MgAuF₅ in P1̄, triclinic, neutral Mg self-interstitial, supercell of 28 atoms / PBEsol / calculated width of the largest electronic gap close to E_F: 1.476 eV / calculated occupied-unoccupied gap: 0.704 eV
Pb₃S₂Te in C2/c, monoclinic, (010) surface plane, 19.5-Å-thick slab / HISS / electron affinity: 4.16 eV
CaCu2S2 in P-3m1, (11-20) surface, 3.8 Å film / HSE06 / VBM depth below vacuum: 4.68 eV
YAlSi in I4₁md, tetragonal, (110) surface plane, 4.3-Å-thick slab / r2SCAN / surface energy γ: 1.21 J/m²
MnAsSe₄, neutral Mn-site vacancy in a sheet, supercell of 36 atoms / HSE06 / work function φ: 5.75 eV
Zr₂PtAu₃ in P4mm, tetragonal, Mo-on-Zr substitution (next to 6 Au and 4 Pt), on 1 of 8 sublattice sites / r2SCAN / unit-cell edge length a: 3.537 Å / length of lattice vector c: 8.694 Å / average bond length at the dopant site (10 nearest neighbors): 2.856 Å / relative change in mean atomic volume: -1.311 %
Ti₂W₂CrMoCo₁₀ in Imm2, orthorhombic / r2SCAN (remark: doubtful: it includes the strain energy of another functional's geometry) / alloy formation enthalpy from the Amm2 parent compounds TiWMoCo₅ and TiWCrCo₅: 3.959 meV/atom
Pd5Ag2Te in I4mm, neutral Te vacancy, 32-atom cell, from the pure elements / HSE06 (remark: doubtful: it includes the strain energy of another functional's geometry) / defect formation enthalpy ΔH_f: 3.43 eV
Au₅Zn₂ in C2/c, monoclinic, (001) surface plane, 3.7-Å-thick slab / r2SCAN / mean NN distance: 2.572 Å / film thickness t from the outermost nuclear positions: 2.430 Å / minimum atomic pair distance r_min: 2.535 Å
ScPd₆Ga₂ in C2/m, monoclinic / r2SCAN / unit-cell edge length a: 9.136 Å / b: 4.540 Å / length of lattice vector c: 7.921 Å / crystallographic density D_x: 9.915 g/cm³ / mean NN distance: 2.546 Å / conventional unit cell angle β: 123.0 °
Sr₂TaNO₃ in Cmcm, orthorhombic, P-on-N substitution, 25% P doping / HSE06 / unit-cell edge length a: 12.24 Å / b: 6.050 Å / length of lattice vector c: 5.969 Å / average bond length at the dopant site (2 nearest neighbors): 2.370 Å / relative change in mean atomic volume: 7.160 %
TiMoSi in P6̄2m, hexagonal, (101̄0) surface plane, 17.8-Å-thick slab / HSE06 / work function φ: 4.31 eV